Within SOGGA, tetragonal Sr2SbBr in I41/amd (remark: doubtful) is found to have a static dielectric constant κ of 14.8.